Relaxed structures from a DFT study of a Ge vacancy near the interface of HfO2 on Ge(001)

They can include metastable forms and reference structures, such as a clean host or a free molecule. Learned potentials proposed many of the starting structures, and made any amorphous part.

A periodic cell (Ge87H4Hf37O86), relaxed in HSE06:
214
Lattice="11.3521 0 0 0 11.3521 0 -0.0988 -0.4446 27.7928" pbc="T T T"
Ge 0.368 2.405 0.517
Ge 8.178 5.5 0.542
Ge 5.882 7.921 0.5
Ge 11.137 8.729 0.505
Ge 2.67 0.02 0.639
Ge 3.304 4.979 0.608
Ge 5.128 3.208 0.653
Ge 8.829 11.241 0.706
Ge 9.854 6.986 1.712
Ge 7.11 9.751 1.732
Ge 4.233 1.345 1.943
Ge 1.492 4.065 1.945
Ge 4.228 6.848 1.942
Ge 6.96 4.057 2.045
Ge 1.343 9.86 2.024
Ge 10.115 1.357 2.104
Ge 11.332 5.576 3.18
Ge 5.704 11.201 3.213
Ge 2.823 8.365 3.296
Ge 8.52 8.384 3.269
Ge 8.525 2.715 3.378
Ge 2.819 2.655 3.455
Ge 5.673 5.564 3.468
Ge 0.049 11.234 3.553
Ge 7.111 1.226 4.723
Ge 9.959 4.197 4.728
Ge 1.402 6.932 4.7
Ge 4.285 9.807 4.698
Ge 4.255 4.1 4.819
Ge 7.131 7.013 4.783
Ge 9.905 9.769 4.793
Ge 1.463 1.296 4.93
Ge 5.722 2.676 6.167
Ge 0.005 2.775 6.211
Ge 2.832 5.541 6.166
Ge 8.562 5.599 6.188
Ge 0.023 8.358 6.156
Ge 5.704 8.424 6.173
Ge 2.917 11.196 6.228
Ge 8.498 11.205 6.192
Ge 4.346 1.274 7.634
Ge 9.919 1.315 7.572
Ge 7.13 4.143 7.573
Ge 1.464 4.151 7.642
Ge 4.263 6.985 7.554
Ge 9.983 6.987 7.639
Ge 1.451 9.768 7.588
Ge 7.114 9.806 7.648
Ge 0.004 -0.123 8.94
Ge 2.91 2.697 9.027
Ge 8.542 2.75 9.015
Ge 0.089 5.604 9.043
Ge 5.695 5.578 8.976
Ge 2.877 8.363 9.018
Ge 8.591 8.434 9.065
Ge 5.713 11.202 9.085
Ge 1.489 1.197 10.355
Ge 7.15 1.311 10.44
Ge 4.308 4.177 10.446
Ge 10.023 4.164 10.395
Ge 7.109 7.006 10.41
Ge 1.426 7.067 10.513
Ge 4.215 9.814 10.476
Ge 10.063 9.825 10.501
Ge 0.134 2.675 11.725
Ge 5.669 2.667 11.839
Ge 8.643 5.657 11.769
Ge 8.65 -0.039 11.874
Ge 2.814 5.555 11.869
Ge 5.728 8.461 11.863
Ge 2.559 10.961 11.92
Ge 0.365 8.737 12.038
Ge 4.052 1.258 13.106
Ge 7.433 3.936 13.076
Ge 1.397 4.109 13.247
Ge 4.369 6.888 13.23
Ge 10.1 7.116 13.235
Ge 7.118 9.995 13.235
Ge 10.211 1.3 13.301
Ge 6.15 5.537 14.257
Ge 10.918 5.149 14.441
Ge 5.529 -0.001 14.502
Ge 9.33 3.235 14.534
Ge 8.356 8.361 14.551
Ge 2.752 2.646 14.686
O 7.044 7.093 14.705
Ge 0.484 0.237 15.145
O 4.471 10.293 15.382
H 6.316 0.932 15.469
Ge 3.794 7.513 15.521
O 1.625 1.598 15.731
O 3.786 3.435 15.817
H 0.007 5.377 15.877
O 6.079 5.162 16.018
O 8.976 2.883 16.284
O 2.608 8.544 16.324
O 8.21 8.665 16.335
O 3.181 6.052 16.377
O 10.789 0.055 16.591
O 5.081 8.091 16.627
O 8.56 5.855 16.815
Hf 6.778 7.017 16.852
O 11.275 8.172 17.1
O 7.971 0.354 17.227
Hf 3.993 10.008 17.327
O 4.242 0.739 17.442
Hf 7.609 4.034 17.357
O 2.002 10.708 17.52
O 5.796 3.102 17.55
Hf 4.075 4.46 17.564
Hf 1.678 7.115 17.578
O 0.191 5.774 17.861
Hf 6.231 1.148 17.967
Hf 2.322 1.331 17.987
Hf 9.767 1.555 18.002
O 2.221 3.383 17.956
Hf 9.827 6.974 18.142
Hf 8.082 9.891 18.157
Hf 0.138 10.004 18.195
O 6.01 10.277 18.15
O 5.618 5.875 18.328
O 7.659 7.64 18.568
O 0.422 1.248 18.729
O 8.021 2.395 18.726
O 10.361 3.486 18.814
O 2.715 5.706 18.813
O 9.672 -0.215 18.934
O 1.598 8.403 19.044
O 9.798 8.871 18.959
O 7.932 4.894 19.064
Hf 0.835 4.293 19.153
O 3.859 9.806 19.441
O 5.68 0.976 19.848
O 4.201 3.786 19.811
O 2.798 1.135 19.93
O 10.059 6.343 19.985
Hf 6.72 6.376 19.961
O 7.631 10.219 20.121
O 0.468 10.394 20.148
Hf 9.022 3.84 20.462
O 5.959 8.168 20.532
Hf 5.597 10.24 20.482
O 1.197 3.019 20.728
Hf 3.311 5.482 20.786
Hf 2.36 9.165 20.785
O 10.081 1.72 20.879
Hf 4.398 2.114 20.926
O 1.182 5.529 20.86
Hf 9.5 10.283 20.949
Hf 0.798 1.007 20.952
O 3.3 7.399 21.3
O 7.833 5.381 21.352
O 5.295 5.783 21.45
O 10.407 4.46 21.775
Hf 10.803 6.694 21.837
O 9.408 8.504 21.875
O 0.794 8.302 22.024
O 4.143 9.602 21.966
O 8.02 2.994 22.077
O 1.92 10.863 22.076
O 5.36 0.35 22.241
O 10.781 -0.263 22.385
O 8.306 0.057 22.402
Hf 5.112 7.776 22.391
O 3.146 1.781 22.465
O 5.258 3.155 22.543
Hf 0.889 4.023 22.524
O 2.935 4.442 22.476
Hf 9.447 1.68 22.803
Hf 6.717 4.515 22.773
O 6.681 9.19 22.842
O 0.302 2.028 23.066
Hf 3.58 -0.096 23.326
O 6.692 6.695 23.345
O 9.483 6.45 23.396
Hf 0.597 9.757 23.432
O 0.661 5.84 23.468
Hf 8.33 8.185 23.69
Hf 6.718 -0.259 23.767
Hf 3.668 3.254 23.943
O 2.492 9.691 24.183
O 4.559 7.505 24.324
O 9.608 3.405 24.445
O 10.336 8.95 24.435
O 1.647 3.68 24.565
O 7.251 1.516 24.7
O 7.326 4.636 24.687
O 4.946 10.538 24.676
O 9.82 0.965 24.766
O 2.842 1.394 24.844
O 4.779 4.72 24.76
O 8.051 9.942 24.892
Hf 0.829 1.672 25.042
O 0.455 -0.344 25.149
Hf 9.272 5.388 25.072
Hf 6.016 6.287 25.267
Hf 1.368 5.717 25.408
O 8.043 7.045 25.467
Hf 3.607 8.816 25.602
Hf 9.835 10.484 25.64
Hf 8.657 2.288 25.825
O 2.143 7.486 25.768
O 10.935 5.725 26.131
O 11.024 2.323 26.682
O 5.203 7.774 26.667
O 2.536 4.845 26.843
O 8.625 4.106 26.947
O 8.635 0.454 27.03
H 5.518 2.359 27.041
H 0.4 7.921 27.007
O 3.314 9.942 27.231
O 6.714 6.034 27.623
O 9.929 9.647 27.628
O 1.483 0.798 27.674

A periodic cell (Ge87H4Hf37O86, charge -1, net moment 1 μB), relaxed in HSE06:
214
Lattice="11.3521 0 0 0 11.3521 0 -0.0988 -0.4446 27.7928" pbc="T T T"
Ge 0.297 2.454 0.479
Ge 8.132 5.523 0.513
Ge 5.841 7.939 0.509
Ge 11.046 8.762 0.47
Ge 2.615 0.082 0.582
Ge 5.042 3.232 0.654
Ge 3.246 5.005 0.676
Ge 8.756 11.274 0.671
Ge 9.766 7.019 1.698
Ge 7.033 9.782 1.722
Ge 4.144 1.377 1.946
Ge 4.165 6.884 1.947
Ge 1.396 4.089 1.953
Ge 6.88 4.093 2.013
Ge 1.257 9.915 1.955
Ge 10.043 1.378 2.071
Ge 11.217 5.594 3.172
Ge 5.595 11.206 3.203
Ge 8.427 2.733 3.339
Ge 2.716 8.403 3.251
Ge 8.416 8.4 3.262
Ge 2.701 2.656 3.458
Ge 5.58 5.574 3.464
Ge 11.302 11.239 3.523
Ge 7.005 1.244 4.688
Ge 9.834 4.207 4.71
Ge 1.286 6.968 4.663
Ge 4.156 9.817 4.681
Ge 4.135 4.117 4.805
Ge 7.009 7.032 4.779
Ge 9.795 9.783 4.773
Ge 1.336 1.3 4.925
Ge 5.587 2.667 6.138
Ge 2.682 5.558 6.136
Ge 11.238 8.357 6.141
Ge 11.213 2.773 6.197
Ge 8.421 5.596 6.169
Ge 5.552 8.426 6.164
Ge 2.768 11.181 6.219
Ge 8.374 11.216 6.164
Ge 6.989 4.126 7.546
Ge 4.088 6.99 7.547
Ge 4.189 1.273 7.601
Ge 9.785 1.306 7.572
Ge 1.296 4.174 7.616
Ge 9.826 6.984 7.616
Ge 1.285 9.766 7.592
Ge 6.963 9.832 7.608
Ge 5.508 5.533 8.925
Ge 11.187 -0.144 8.976
Ge 2.712 2.676 8.969
Ge 8.397 2.738 9.003
Ge 11.249 5.594 9.041
Ge 2.68 8.351 9.029
Ge 8.419 8.447 9.01
Ge 5.548 11.206 9.053
Ge 6.924 6.985 10.297
Ge 1.344 1.189 10.371
Ge 6.985 1.311 10.415
Ge 4.113 4.115 10.389
Ge 9.852 4.134 10.428
Ge 4.019 9.853 10.435
Ge 1.187 7.06 10.53
Ge 9.874 9.77 10.523
Ge 8.378 5.644 11.709
Ge 5.475 8.365 11.721
Ge 8.445 -0.057 11.85
Ge 11.3 2.61 11.775
Ge 5.525 2.685 11.813
Ge 2.608 5.49 11.77
Ge 2.374 10.939 11.966
Ge 0.139 8.702 12.149
Ge 3.935 1.23 13.023
Ge 7.092 4.088 13.076
Ge 3.973 6.95 13.139
Ge 6.859 9.873 13.075
Ge 9.827 7.04 13.162
Ge 1.231 4.101 13.27
Ge 9.98 1.24 13.362
O 2.788 7.924 14.017
Ge 5.71 5.637 14.335
Ge 5.257 -0.226 14.427
Ge 8.998 3.25 14.417
Ge 10.661 5.093 14.389
Ge 8.062 8.292 14.453
Ge 2.642 2.56 14.637
O 6.617 7.187 14.764
Ge 2.306 9.42 14.86
Ge 0.425 0.028 14.99
O 4.095 10.07 15.392
H 6.12 0.499 15.491
O 1.56 1.417 15.626
H 11.072 5.37 15.83
O 3.585 2.884 16.105
O 8.538 3.044 16.13
O 5.835 5.203 16.092
O 7.885 8.778 16.193
O 1.558 8.548 16.333
O 3.186 5.662 16.367
O 11.031 11.031 16.572
O 8.384 5.966 16.673
Hf 6.522 7.168 16.877
O 4.758 8.034 17.219
Hf 7.5 4.189 17.357
Hf 2.114 6.914 17.42
O 8.393 0.425 17.515
O 4.527 0.731 17.468
Hf 4.117 4.377 17.546
O 2.376 10.722 17.497
Hf 2.603 1.402 17.596
O 5.828 3.043 17.563
Hf 4.349 9.979 17.582
O 0.368 5.931 17.841
O 10.236 8.524 17.815
O 6.336 10.339 17.86
Hf 6.487 1.148 18.017
Hf 8.412 9.771 18.012
Hf 0.58 9.865 18.049
O 2.276 3.371 18.122
Hf 9.751 6.621 18.152
O 5.885 5.715 18.419
Hf 9.95 1.398 18.54
O 7.781 7.71 18.553
O 0.66 1.187 18.654
O 8.053 2.587 18.819
O 10.504 3.482 18.877
O 2.911 5.65 18.907
O 1.936 8.296 18.924
O 8.38 5.131 18.962
O 10.064 10.682 19.088
Hf 0.926 4.327 19.207
O 4.192 9.898 19.623
O 3.095 1.193 19.74
O 5.94 0.891 19.907
O 4.389 3.749 19.925
O 1.087 10.364 19.947
Hf 6.905 6.433 19.965
O 7.78 10.138 19.989
O 10.199 6.522 20.104
Hf 8.976 3.748 20.399
O 9.802 1.507 20.576
O 6.085 8.143 20.571
Hf 1.373 0.927 20.692
O 1.272 2.969 20.745
Hf 2.575 9.122 20.73
Hf 3.471 5.401 20.842
Hf 5.889 10.241 20.77
Hf 4.596 2.057 20.919
O 1.193 5.489 20.937
Hf 9.417 10.543 21.107
O 7.917 5.306 21.3
O 3.418 7.325 21.34
O 5.427 5.759 21.482
O 10.4 3.872 21.841
Hf 10.999 6.848 21.884
O 9.54 8.691 21.906
O 7.982 2.954 22.074
O 0.94 8.387 22.053
O 4.246 9.553 22.093
O 2.109 10.831 22.051
O 10.972 -0.072 22.25
O 5.462 0.379 22.322
O 8.306 0.224 22.434
O 3.188 1.744 22.36
Hf 5.188 7.746 22.404
O 3.002 4.426 22.522
O 5.332 3.147 22.59
Hf 0.966 3.952 22.566
O 6.787 9.328 22.702
Hf 9.672 1.906 22.777
Hf 6.786 4.511 22.761
O 9.556 6.503 23.323
O 6.81 6.776 23.332
Hf 3.672 -0.082 23.355
O 0.364 2.102 23.365
Hf 0.652 9.924 23.386
O 0.64 5.762 23.465
Hf 8.398 8.239 23.641
Hf 6.798 -0.145 23.902
Hf 3.813 3.285 23.971
O 4.644 7.533 24.331
O 2.476 9.853 24.289
O 9.51 3.415 24.404
O 10.394 9.078 24.391
O 9.453 0.944 24.622
O 1.815 3.722 24.64
O 7.351 4.693 24.679
O 5.032 10.494 24.694
O 4.825 4.78 24.8
O 3.082 1.443 24.855
O 6.902 1.619 24.925
O 8.035 9.906 24.908
Hf 9.326 5.422 25.025
O 0.376 -0.146 25.089
Hf 1.093 1.75 25.231
Hf 6.092 6.345 25.29
Hf 1.421 5.73 25.426
O 8.14 7.072 25.444
Hf 3.652 8.855 25.596
Hf 9.816 10.582 25.608
O 2.196 7.506 25.685
Hf 8.503 2.332 25.79
O 10.964 5.729 26.103
O 10.995 2.363 26.621
O 5.215 7.832 26.665
O 8.612 4.136 26.921
O 2.481 4.913 26.915
O 8.598 0.512 26.998
H 5.382 2.389 27.026
H 0.274 7.934 26.959
O 3.287 9.981 27.205
O 1.502 0.928 27.541
O 6.681 6.07 27.562
O 9.866 9.7 27.579

A periodic cell (Ge87H4Hf37O86, charge -2), relaxed in HSE06:
214
Lattice="11.3521 0 0 0 11.3521 0 -0.0988 -0.4446 27.7928" pbc="T T T"
Ge 0.36 2.419 0.509
Ge 8.166 5.507 0.534
Ge 5.873 7.927 0.494
Ge 11.125 8.736 0.508
Ge 2.66 0.033 0.625
Ge 3.289 4.992 0.618
Ge 5.112 3.223 0.652
Ge 8.821 11.249 0.704
Ge 9.836 6.993 1.713
Ge 7.098 9.76 1.732
Ge 4.22 1.356 1.941
Ge 4.217 6.864 1.943
Ge 1.476 4.073 1.952
Ge 6.946 4.07 2.042
Ge 1.332 9.879 2.013
Ge 10.108 1.369 2.099
Ge 11.315 5.587 3.187
Ge 5.691 11.212 3.217
Ge 2.808 8.386 3.295
Ge 8.506 8.394 3.276
Ge 8.513 2.728 3.377
Ge 2.805 2.662 3.462
Ge 5.66 5.577 3.47
Ge 0.039 11.245 3.552
Ge 7.102 1.24 4.726
Ge 9.942 4.207 4.736
Ge 1.384 6.955 4.699
Ge 4.267 9.825 4.704
Ge 4.238 4.117 4.824
Ge 7.111 7.028 4.793
Ge 9.895 9.781 4.797
Ge 1.448 1.305 4.939
Ge 5.705 2.69 6.171
Ge -0.012 2.784 6.223
Ge 2.81 5.567 6.168
Ge 8.545 5.614 6.197
Ge 0.01 8.375 6.17
Ge 5.681 8.442 6.183
Ge 2.898 11.208 6.245
Ge 8.489 11.218 6.2
Ge 4.329 1.294 7.645
Ge 9.915 1.315 7.595
Ge 1.444 4.176 7.642
Ge 7.114 4.153 7.581
Ge 4.228 7.012 7.572
Ge 1.435 9.78 7.619
Ge 9.966 7.003 7.651
Ge 7.097 9.823 7.653
Ge 0.001 -0.114 8.992
Ge 2.877 2.719 9.027
Ge 8.527 2.757 9.022
Ge 5.665 5.596 8.973
Ge 5.693 -0.139 9.093
Ge 0.074 5.623 9.058
Ge 2.856 8.386 9.07
Ge 8.575 8.462 9.074
Ge 1.514 1.213 10.394
Ge 7.138 1.313 10.447
Ge 4.288 4.19 10.448
Ge 10.014 4.164 10.402
Ge 7.084 7.021 10.402
Ge 10.051 9.809 10.547
Ge 4.17 9.892 10.522
Ge 1.368 7.097 10.563
Ge 0.086 2.651 11.735
Ge 5.671 2.697 11.84
Ge 8.584 5.638 11.757
Ge 8.675 0.018 11.883
Ge 2.774 5.55 11.876
Ge 5.713 8.5 11.853
Ge 2.503 10.976 12.043
Ge 0.331 8.744 12.168
Ge 4.066 1.287 13.067
Ge 7.435 3.915 13.084
Ge 4.367 6.888 13.207
Ge 10.054 7.061 13.178
Ge 7.14 10.012 13.225
Ge 1.377 4.075 13.258
Ge 10.35 1.153 13.372
Ge 6.151 5.532 14.248
Ge 10.865 5.103 14.409
Ge 5.538 0.022 14.477
Ge 9.362 3.123 14.466
Ge 8.362 8.344 14.531
Ge 2.761 2.616 14.695
O 7.021 7.099 14.717
Ge 0.705 -0.062 15.201
O 4.489 10.321 15.39
H 6.311 0.945 15.475
Ge 3.808 7.521 15.505
O 1.704 1.554 15.772
O 3.79 3.451 15.82
H -0.056 5.378 15.84
O 6.093 5.158 16.026
O 8.998 2.849 16.261
O 2.629 8.546 16.337
O 8.226 8.644 16.34
O 3.2 6.062 16.381
O 10.826 0.017 16.626
O 5.094 8.1 16.625
O 8.574 5.846 16.828
Hf 6.781 7.011 16.846
O 11.289 8.172 17.098
O 7.981 0.325 17.202
Hf 7.644 4.011 17.313
Hf 4.013 10.006 17.313
O 4.26 0.741 17.458
O 5.822 3.099 17.542
Hf 4.092 4.465 17.543
O 2.021 10.695 17.546
Hf 1.694 7.113 17.573
Hf 2.33 1.337 17.926
Hf 9.801 1.529 17.932
O 0.202 5.777 17.861
Hf 6.256 1.148 17.952
O 2.235 3.392 17.962
Hf 9.84 6.979 18.119
Hf 8.094 9.882 18.142
Hf 0.134 10.007 18.18
O 6.023 10.269 18.163
O 5.594 5.901 18.333
O 7.671 7.628 18.57
O 0.443 1.262 18.733
O 8.05 2.363 18.693
O 10.37 3.482 18.792
O 2.718 5.705 18.813
O 9.672 -0.205 18.941
O 9.807 8.873 18.959
Hf 0.843 4.29 19.139
O 7.891 4.847 19.053
O 1.609 8.381 19.053
O 3.869 9.8 19.441
O 5.7 0.979 19.841
O 4.216 3.791 19.815
O 2.809 1.147 19.917
Hf 6.725 6.367 19.942
O 10.05 6.335 19.967
O 7.642 10.208 20.119
O 0.472 10.394 20.142
Hf 9.028 3.82 20.43
O 5.968 8.166 20.527
Hf 5.609 10.239 20.465
O 1.211 3.029 20.729
Hf 3.315 5.481 20.776
Hf 2.367 9.164 20.77
Hf 0.82 1.012 20.915
O 10.104 1.736 20.884
Hf 4.398 2.11 20.901
O 1.183 5.534 20.856
Hf 9.509 10.286 20.934
O 7.848 5.379 21.336
O 3.307 7.397 21.299
O 5.302 5.782 21.448
O 10.408 4.456 21.761
Hf 10.801 6.688 21.817
O 9.414 8.503 21.868
O 0.794 8.301 22.02
O 4.152 9.603 21.962
O 8.024 2.987 22.059
O 1.927 10.866 22.063
O 5.37 0.35 22.235
O 10.784 -0.259 22.379
O 8.312 0.065 22.399
Hf 5.121 7.776 22.376
O 3.159 1.781 22.46
O 5.262 3.162 22.538
Hf 0.89 4.025 22.519
O 2.936 4.449 22.475
Hf 6.729 4.516 22.748
Hf 9.463 1.687 22.792
O 6.69 9.191 22.838
O 0.309 2.035 23.08
Hf 3.587 -0.096 23.308
O 6.696 6.696 23.336
O 9.484 6.447 23.387
Hf 0.597 9.763 23.416
O 0.657 5.84 23.461
Hf 8.336 8.187 23.68
Hf 6.723 -0.256 23.756
Hf 3.676 3.258 23.932
O 2.49 9.701 24.175
O 4.562 7.509 24.313
O 9.591 3.406 24.432
O 10.338 8.955 24.429
O 1.656 3.687 24.566
O 7.224 1.516 24.713
O 7.316 4.639 24.672
O 4.948 10.535 24.666
O 9.802 0.965 24.759
O 2.853 1.4 24.841
O 4.761 4.726 24.781
O 8.051 9.942 24.887
Hf 0.846 1.676 25.047
O 0.451 -0.335 25.14
Hf 9.265 5.386 25.062
Hf 6.011 6.289 25.258
Hf 1.367 5.719 25.401
O 8.045 7.045 25.459
Hf 3.608 8.823 25.589
Hf 9.833 10.488 25.634
O 2.146 7.489 25.749
Hf 8.643 2.286 25.818
O 10.929 5.725 26.117
O 11.019 2.335 26.67
O 5.199 7.782 26.657
O 8.613 4.108 26.937
O 2.509 4.862 26.858
O 8.629 0.461 27.024
H 5.499 2.381 27.037
H 0.378 7.921 27.007
O 3.305 9.954 27.214
O 6.701 6.038 27.607
O 9.92 9.655 27.62
O 1.481 0.818 27.65

A periodic cell (Ge87H4Hf37O86, charge -2), relaxed in HSE06:
214
Lattice="11.3521 0 0 0 11.3521 0 -0.0988 -0.4446 27.7928" pbc="T T T"
Ge 0.352 2.462 0.484
Ge 8.166 5.526 0.506
Ge 5.873 7.942 0.497
Ge 11.077 8.78 0.453
Ge 2.661 0.077 0.576
Ge 5.086 3.245 0.649
Ge 3.284 5.017 0.677
Ge 8.784 11.301 0.676
Ge 9.81 7.026 1.681
Ge 7.073 9.79 1.713
Ge 4.194 1.379 1.934
Ge 1.301 9.913 1.942
Ge 1.448 4.091 1.964
Ge 6.927 4.098 2.014
Ge 4.213 6.891 1.953
Ge 10.095 1.39 2.071
Ge 11.267 5.608 3.165
Ge 2.76 8.412 3.25
Ge 5.647 11.216 3.2
Ge 8.48 2.745 3.34
Ge 8.467 8.407 3.251
Ge 2.762 2.66 3.458
Ge 5.633 5.58 3.466
Ge 0.007 11.242 3.512
Ge 7.061 1.253 4.688
Ge 9.887 4.223 4.706
Ge 1.342 6.971 4.663
Ge 4.206 9.831 4.673
Ge 4.196 4.119 4.808
Ge 7.066 7.041 4.776
Ge 9.857 9.786 4.763
Ge 1.395 1.298 4.917
Ge 5.652 2.679 6.149
Ge 2.74 5.557 6.136
Ge 5.598 8.432 6.148
Ge 11.302 8.367 6.139
Ge 11.27 2.777 6.178
Ge 8.481 5.611 6.175
Ge 2.841 11.203 6.225
Ge 8.441 11.223 6.152
Ge 4.147 6.992 7.543
Ge 4.264 1.29 7.627
Ge 9.841 1.325 7.565
Ge 7.047 4.147 7.56
Ge 1.361 4.153 7.604
Ge 9.899 6.992 7.62
Ge 1.359 9.78 7.583
Ge 7.021 9.837 7.575
Ge 5.569 5.554 8.944
Ge 11.276 -0.105 8.952
Ge 2.786 2.7 9.001
Ge 8.454 2.75 9.015
Ge -0.028 5.573 9.025
Ge 2.755 8.366 9.021
Ge 8.454 8.45 8.98
Ge 5.641 11.203 9.053
Ge 6.976 7.027 10.316
Ge 1.446 1.172 10.397
Ge 7.053 1.323 10.447
Ge 9.923 4.14 10.438
Ge 4.167 4.162 10.434
Ge 4.143 9.832 10.426
Ge 9.926 9.801 10.431
Ge 1.296 7.004 10.491
Ge 8.415 5.646 11.701
Ge 8.543 -0.07 11.844
Ge 0.077 2.659 11.778
Ge 5.541 2.672 11.841
Ge 5.493 8.322 11.799
Ge 2.797 5.641 11.87
Ge 2.472 10.861 11.945
Ge 0.152 8.649 11.985
Ge 3.97 1.187 13.084
Ge 7.094 4.131 13.081
Ge 6.928 9.926 13.054
Ge 9.834 7.073 13.153
Ge 9.99 1.378 13.333
Ge 1.329 4.19 13.25
Ge 3.885 7.224 13.456
Ge 5.657 5.683 14.279
Ge 8.999 3.34 14.416
Ge 10.719 5.135 14.364
Ge 5.482 -0.088 14.487
Ge 8.051 8.325 14.473
Ge 2.639 2.586 14.637
Ge 1.374 8.651 14.575
O 0.939 10.382 14.56
O 6.652 7.178 14.761
Ge 0.104 0.428 15.152
H 6.382 0.784 15.439
O 4.588 10.13 15.472
O 1.451 1.559 15.667
H 11.1 5.409 15.817
O 3.58 2.872 16.109
O 8.589 3.051 16.132
O 5.792 5.213 16.059
O 7.809 8.802 16.219
O 3.094 5.644 16.372
O 1.183 8.393 16.402
O 10.827 -0.011 16.745
O 8.354 5.967 16.672
Hf 6.463 7.156 16.86
O 4.666 7.961 17.237
Hf 7.491 4.184 17.336
Hf 4.29 9.947 17.439
O 2.294 10.686 17.411
O 8.287 0.374 17.517
O 4.478 0.724 17.486
O 5.815 3.045 17.539
Hf 4.091 4.371 17.521
Hf 2.049 6.88 17.481
Hf 2.571 1.373 17.634
O 10.153 8.551 17.812
O 0.313 5.886 17.901
Hf 6.428 1.142 18
O 2.259 3.348 18.123
Hf 8.333 9.744 18.061
Hf 0.516 9.876 18.053
O 6.242 10.288 18.069
Hf 9.711 6.63 18.157
O 5.871 5.677 18.406
Hf 9.924 1.344 18.458
O 7.732 7.679 18.549
O 0.658 1.161 18.703
O 8.039 2.554 18.787
O 10.493 3.42 18.87
O 8.384 5.097 18.95
O 2.875 5.62 18.925
O 1.873 8.299 18.921
O 10.011 10.674 19.089
Hf 0.902 4.274 19.222
O 4.085 9.887 19.572
O 3.054 1.167 19.764
O 5.915 0.923 19.899
O 4.367 3.738 19.922
Hf 6.883 6.395 19.953
O 1.013 10.322 19.957
O 10.136 6.594 20.112
O 7.772 10.1 20.052
Hf 8.954 3.678 20.377
O 6.056 8.119 20.539
O 9.801 1.473 20.568
Hf 5.804 10.219 20.612
Hf 1.302 0.903 20.704
Hf 2.555 9.109 20.717
O 1.275 2.95 20.768
Hf 4.564 2.049 20.918
Hf 3.457 5.39 20.851
O 1.148 5.478 20.941
Hf 9.413 10.546 21.116
O 7.897 5.253 21.275
O 3.407 7.315 21.335
O 5.416 5.746 21.475
O 10.388 3.842 21.819
Hf 10.975 6.85 21.88
O 9.558 8.704 21.944
O 2.103 10.811 22.034
O 7.977 2.92 22.082
O 0.933 8.366 22.073
O 4.253 9.544 22.052
O 10.984 -0.067 22.261
O 5.452 0.346 22.276
O 3.192 1.736 22.393
Hf 5.201 7.744 22.392
O 8.326 0.214 22.461
O 2.984 4.417 22.527
O 5.323 3.142 22.581
Hf 0.947 3.952 22.575
O 6.79 9.266 22.738
Hf 9.681 1.895 22.774
Hf 6.787 4.488 22.761
Hf 3.671 -0.103 23.326
O 9.536 6.486 23.314
O 6.804 6.728 23.33
O 0.37 2.1 23.369
Hf 0.645 9.904 23.391
O 0.613 5.749 23.483
Hf 8.396 8.232 23.656
Hf 6.782 -0.186 23.849
Hf 3.804 3.262 23.97
O 4.644 7.516 24.32
O 2.474 9.838 24.276
O 9.519 3.417 24.395
O 10.395 9.07 24.418
O 9.474 0.967 24.641
O 1.82 3.718 24.651
O 7.356 4.651 24.692
O 5.017 10.466 24.672
O 4.827 4.756 24.805
O 3.091 1.432 24.868
O 6.889 1.587 24.884
O 8.038 9.915 24.914
Hf 9.334 5.41 25.022
O 0.381 -0.155 25.094
Hf 1.104 1.74 25.232
Hf 6.088 6.32 25.28
Hf 1.419 5.725 25.433
O 8.134 7.054 25.443
Hf 3.662 8.846 25.578
Hf 9.813 10.594 25.61
O 2.197 7.501 25.674
Hf 8.459 2.338 25.756
O 10.961 5.735 26.116
O 11.062 2.391 26.634
O 5.222 7.811 26.656
O 8.629 4.128 26.918
O 2.495 4.934 26.929
H 0.291 7.966 26.931
O 8.599 0.538 27.005
H 5.433 2.409 27.021
O 3.325 9.971 27.197
O 1.541 0.918 27.547
O 6.704 6.064 27.565
O 9.888 9.723 27.582
